DFT results

Ru replacing Ni at the (101) twin boundary in NiSi with the MnP structure, solute swapped for a Ni atom 1.7 Å from the plane of the boundary, one per 1.01 nm² of boundary area by DFT (r2SCAN) (remark: not checked against measurements) => segregation energy from a substitutional site in bulk NiSi (negative if bound) 0.12 eV